DFT results

At the PBEsol level, LiZn₂AlSe₄ (#82) (remark: without LO-TO splitting) shows a top optical phonon of 384 cm-1. According to rVV10, C₄H₁₆Cl₆N₂Pt (#71) (-2.4% uniaxial strain along [100]) has a volume of 13.1 Å³/atom. According to PET-OMat-S (machine-learned potential), HfTi₂Ta₂N₅ (#166) has an energy of formation of -1.45 eV/atom. At the r2SCAN level, BaVAs₂O₈ (#12) (at 10 GPa) shows a net moment of 0.08 μB/atom. At the rVV10 level, C₅H₄N₂Se₂ (#11) (-1% biaxial strain in the (010) plane) shows a volume of 11.8 Å³/atom. At the PET-OMAD-S (machine-learned potential) level, Ga₂Mg₅Bi (#139) (+0.8% biaxial strain in the (001) plane) shows a volume of 21.7 Å³/atom. According to HSE06, Au2CdSiS3Te (Cm) has a mean distance from the Au site to its 4 nearest neighbours of 2.717 Å. According to SCAN, Al₃B₂P₅ (#119) (on the lattice of Al3B2As5) has a hole mass (harmonic mean over directions) of 0.367 m_e. According to PBEsol+SOC, TiMn2Mg (P4/mmm) (remark: doubtful) has a density of states within about 0.2 eV of the Fermi level of 0.898 states/eV per atom, a largest spin moment on one atom of 2.246 μB and a largest orbital moment on one atom, in size of 0.015 μB. At the r2SCAN level, Sc₂MoO₆ (#121) shows an elastic constant C33 of 264.0 GPa, an elastic constant C44 of 54.11 GPa, a Poisson's ratio (Hill average) of 0.339, a longitudinal speed of sound in a polycrystal of 7.422 km/s, a transverse speed of sound in a polycrystal of 3.665 km/s and an elastic Debye temperature of 532.0 K. According to PBEsol, V₂NbCo₃ (#123) (remark: without LO-TO splitting) has a top optical phonon of 294 cm-1. At the SCAN level, HgInTeI (P3m1) shows a mean electron mass of 0.14 m_e.